We ran r²SCAN on Bi$_{4}$Rh$_{7}$S$_{4}$ (space group C2/m, no. 12) and found that its resistivity–mean free path product along the worst axis is 34.7 ×10⁻¹⁶ Ω m².

We ran r²SCAN on Zn$_{4}$PbSiTeO$_{10}$ (space group Pnma, no. 62) and found that its formation energy relative to the convex hull is 0.0 meV atom⁻¹, its cohesive energy is 4.36 eV/atom, its ρ$_{calc}$ is 6.17 g/cc and its formation energy with SOC is -1.744 eV/atom.

We ran r²SCAN on BaCaPd2As2 (space group P-3m1) and found that its average Bader volume of Ba is 26.7 Å3, its average Bader volume of Ca is 13.9 Å3, its average Bader volume of Pd is 24.0 Å3 and its average Bader volume of As is 26.7 Å3.

When SrIrGa4 (space group Pmma) is calculated with r²SCAN, the R(450 nm) is 58 %, the R(550 nm) is 57 %, the R(633 nm) is 55 % and the R(650 nm) is 55 %.

When YAgTe2O8 (space group I-4) is calculated with r²SCAN, the compression modulus is 100 GPa.

We ran r²SCAN on Ti2Rh2Cu2InAl (space group P-4m2) and found that its imaginary part of the dielectric constant due to interband transitions at 0.5 eV is 34, its imaginary part of the dielectric constant due to interband transitions at 0.75 eV is 12, its imaginary part of the dielectric constant due to interband transitions at 1 eV is 25, its imaginary part of the dielectric constant due to interband transitions at 1.25 eV is 28, its imaginary part of the dielectric constant due to interband transitions at 1.5 eV is 31 and its imaginary part of the dielectric constant due to interband transitions at 2 eV is 20.

We ran r²SCAN on Sc6Pd5Cu (space group Immm) and found that its atomic volume is 17.7 Å³ per atom.

When Pd$_{6}$CrMg (space group P4/mmm, no. 123) is calculated with r²SCAN, the resistivity–mean free path product along the worst axis is 14.8 ×10⁻¹⁶ Ω m².

We ran r2SCAN shifted to the HSE06 gap on HfMg$_{2}$O$_{4}$ (space group Fd-3m, no. 227) and found that its n$_{∞}$ is 1.84, its ε$_{∞}$ is 3.38, its n(589 nm) is 1.86, its V-number is 51, its energy at which direct absorption first reaches 1 per micrometre is 6.37 eV and its theoretical absorption onset energy minus bandgap is 0.27 eV.

We ran r²SCAN on VHfCe$_{2}$N$_{5}$ (space group Cmc2$_{1}$, no. 36) and found that its V atomic magnetic moment μ(V) is 0.52 μ_B.

When InCu$_{2}$Yb$_{2}$ (space group P4/mbm, no. 127) is calculated with r²SCAN, the R(450 nm) is 53 %, the R(550 nm) is 60 %, the R(633 nm) is 65 % and the R(650 nm) is 65 %.

We ran r2SCAN with spin–orbit coupling on TlYCl4 (space group C2/c) and found that its energy separation of the spin-split valence bands is 0.00 meV, its linear spin-splitting coefficient for holes is 0.00 eV Å, its spin splitting of the conduction band is 0.00 meV and its SOC-induced spin-splitting parameter α (conduction band) is 0.00 eV Å.

When Fe$_{2}$TlCsCl$_{8}$ (space group C2/m, no. 12) is calculated with r2SCAN+U+rVV10 shifted to the HSE06 gap, the energy at which direct absorption first reaches 1 per micrometre is 3.42 eV, the theoretical absorption onset energy minus bandgap is 0.07 eV, the energy at which direct absorption first reaches 10 per micrometre is 3.56 eV, the coefficient of direct absorption for 589 nm light is 0.00 per μm and the ideal PCE at 0.5 μm absorber thickness (direct transitions only) is 1.6 %.

When KIr2As2 (space group I4/mmm) is calculated with r²SCAN, the ħω_p (intraband, unscreened) is 3.43 eV, the minimum unscreened plasma energy over polarizations is 1.71 eV, the energy of the lowest plasmon mode is 0.94 eV, the width of the transparent window on the high-energy side of the plasmon is 0.00 eV, the solar absorptivity of the opaque material is 62 % and the T$_{vis}$ of a 10 nm film is 35 %.

When In$_{2}$Pt$_{3}$PdLa$_{2}$ (space group P3m1, no. 156) is calculated with r²SCAN, the imaginary part of the dielectric constant due to interband transitions at 0.5 eV is 94, the imaginary part of the dielectric constant due to interband transitions at 0.75 eV is 46, the imaginary part of the dielectric constant due to interband transitions at 1 eV is 30, the imaginary part of the dielectric constant due to interband transitions at 1.25 eV is 20, the imaginary part of the dielectric constant due to interband transitions at 1.5 eV is 14 and the imaginary part of the dielectric constant due to interband transitions at 2 eV is 9.2.

We ran r²SCAN on Al$_{2}$AgSrSi (space group Imm2, no. 44) and found that its formation energy per atom is -0.33 eV/atom.

We ran r²SCAN on La$_{3}$Ge$_{3}$Si (space group Imm2, no. 44) (remark: metallic, and in good metals electrons carry most of the heat) and found that its bulk-to-shear modulus ratio is 1.62, its speed of longitudinal sound waves is 4.61 km/s, its shear wave velocity is 2.68 km/s, its average elastic wave velocity v$_{m}$ is 2.98 km/s, its Debye temperature (Θ$_{D}$) is 302 K and its theoretical minimum κ$_{L}$ is 0.65 W m⁻¹ K⁻¹.

We ran r²SCAN on Li8GeO6 (space group P63cm) and found that its E$_{g}$ (r2SCAN, no SOC) is 4.39 eV.

When Co(N2H5)2(SO4)2 (space group P-1) is calculated with r2SCAN+U+rVV10, the number of 3p electrons per sulfur atom in filled states is 1.2, the occupied S 3p band center relative to the valence band maximum is -6.59 eV, the number of 2p electrons per oxygen atom in filled states is 4.9 and the occupied O 2p band center relative to the valence band maximum is -3.39 eV.

When Al$_{7}$ZnAg$_{4}$ (space group P-3m1, no. 164) is calculated with r²SCAN, the average Bader volume of Ag is 20.3 Å3, the average Bader volume of Zn is 18.1 Å3 and the average Bader volume of Al is 13.7 Å3.

When ZnCa$_{2}$Ge$_{2}$ (space group C2/m, no. 12) is calculated with r²SCAN, the imaginary part of the dielectric constant due to interband transitions at 3 eV is 22 and the imaginary part of the dielectric constant due to interband transitions at 5 eV is 5.9.

We ran r2SCAN+rVV10 on Np$_{2}$ScCs$_{3}$Te$_{6}$ (space group C2/m, no. 12) and found that its electron density-of-states effective mass is 0.80 m_0, its effective density of states in the conduction band at 300 K is 1.8e+19 per cm³, its gap to the next-higher conduction band in the same spin channel is 0.21 eV, its opposite-spin CB edge relative to the overall CB minimum is 0.24 eV, its hole effective mass is 0.69 m_0 and its hole DOS mass m$_{dh}$ is 0.54 m_0.

When TaScBiO$_{6}$ (space group P4$_{2}$nm, no. 102) is calculated with r²SCAN, the atomic volume is 12.9 Å³ per atom.

When MnPbBaS$_{3}$ (space group Cmcm, no. 63) is calculated with r2SCAN+rVV10, the valence-band separation E$_{v1}$ − E$_{v2}$ within the VBM spin channel is 0.10 eV.